DFT results

harmonic transition-state theory on optB88-vdW//rev-vdW-DF2 run on reaction Ru(CH2CHCH2)2(cod)* + O* → Ru(CH2CHCH2)(CH2CHCH)(cod)* + OH* on Ru(0001) precovered with 7.5 O per nm², 1.59 nm² cell, cod: 1,5-cyclooctadiene (remark: the same calculation in rev-vdW-DF2 missed its lab check on clean surfaces' barriers; may be too fast, as any rise to the separated fragments isn't counted) finished: log10 of the forward rate constant in s⁻¹ (200 °C, per site at unit coverages) = -0.9, log10 of the forward rate constant in s⁻¹ (300 °C, per site at unit coverages) = 1.4, log10 of the forward rate constant in s⁻¹ (400 °C, per site at unit coverages) = 3.1
HSE06 ΔSCF on r2SCAN geometries run on amorphous In-Zn-O with In:Zn = 1:5, Zn atom (neighbours O at 1.92, 1.94 and 1.95 Å; H at 1.71 Å; nearest metal Zn at 2.92 Å; 1.71 Å from the defect) at interstitial H (charge -1; as H on metal; nearest metals Zn at 1.7 Å, Zn at 1.7 Å, Zn at 1.7 Å, Zn at 3.3 Å and Zn at 3.4 Å) (remark: not checked against measurements; a learned potential made the glass; usually not the lowest form at this charge; without the cell's charged background, about 0.2 eV higher per unit of positive charge) finished: core-level Zn 2p binding-energy shift (relative to its element's mean in the defect-free film) = -0.30 eV
harmonic transition-state theory on r2SCAN+rVV10//rev-vdW-DF2 run on dissociation of adsorbed HCHO into adsorbed CH₂ and O on Mo(110) with 2.3 preadsorbed Cp ligands per nm², 1.75 nm² surface supercell (remark: the same calculation in rev-vdW-DF2 missed its lab check on clean surfaces' barriers; any barrier to entering the layer is left out) finished: log10 of the reaction probability per collision from the gas (300 °C, if the layer doesn't block it) = 0.0
DFT (r2SCAN) run on MoSi2 (space group I4/mmm), free-standing 1.19 nm thick (101) film, 12 atomic layers, both faces Si-terminated and cut 0.99 Å above the next Mo layer, with 7.4 N atoms/nm² adsorbed in an ordered layer on the top face, 300 K, current along [010] (remark: not checked against measurements; partly reconstructed from the ideal cut) finished: ballistic conductance per width = 5.09 G₀/nm, ballistic conductance per cross-sectional area = 0.333 ×10¹⁵ S/m², ratio to the bulk's ballistic conductance per area = 3.07, ratio to the bulk's conductivity (at the same constant relaxation time) = 1.52, ratio to the clean film's ballistic conductance (along the same crystal direction) = 0.682
ωB97M-V/SMD//B3LYP-D4 run on Si-Si bond cleavage in SiH(SiH₃)₂-SiH₃ (a cluster model of silicon) by F⁻ in aqueous solution, with 1 more explicit water and 1 M etchant, adduct-forming associative path (remark: this method missed its lab check; with so few waters the separated reactants lie too high, so the etchant seems too reactive) finished: Gibbs energy of the reactant complex relative to the separated reactants (25 °C) = 16.6 kJ/mol, Gibbs energy of the first intermediate relative to the separated reactants (adduct, 25 °C) = 12.6 kJ/mol, Gibbs energy of the second transition state relative to the separated reactants (Si-Si breaks, 25 °C) = 71.3 kJ/mol, Gibbs energy of the second intermediate relative to the separated reactants (with the bond broken and a new group on the center, 25 °C) = 59.0 kJ/mol, Gibbs energy of the third transition state relative to the separated reactants (Si-O forms and H transfer, 25 °C) = 68.7 kJ/mol, Gibbs energy of the product complex relative to the separated reactants (25 °C) = -49.5 kJ/mol
DFT (r2SCAN) run on amorphous SiO₂ slab bearing 1.4 free OH groups per square nanometer, one impact of a neutral 25 eV O atom, incident along the normal, aimed at a point 0.1 Å from the highest Si atom, on a line that passes 1.28 Å from O at the top and 1.96 Å from H 0.1 Å above the top, slab at 0 K, at the moment of the greatest force on the projectile (remark: not checked against measurements; one trajectory, not a mean; a learned potential made the glass) finished: potential energy (relative to the slab at rest and the projectile far away) = 16.77 eV
HSE06 on r2SCAN geometries run on a-InGaZnO (In:Ga:Zn = 1:3:6), Ga atom (bonded to 4 O; to 5 O without the defect; 3.86 Å from the defect) at an O vacancy (charge +2; the missing O was bonded to 2 Ga and 1 Zn; nearest metals Ga at 1.6 Å, Ga at 2.0 Å, Zn at 2.4 Å, Ga at 3.3 Å and Zn at 3.3 Å) (remark: such values missed their lab check; a learned potential made the glass; includes a lasting rearrangement of the glass) finished: quadrupole coupling C_Q of ⁷¹Ga = -19.5 MHz
hybrid DFT (HSE06) run on carbon interstitial close to the SiO₂/Si₃N₄ interface, 1.3 Å into the amorphous SiO2 from interface 2, bonded to 1 N + 1 O + 1 Si at charge +2, bonded to 1 O + 2 Si at charge -2 (remark: one site in one model; the defect moves or rebonds away from this site; this method missed its lab check) finished: effective correlation energy U (charge -1) = 1.09 eV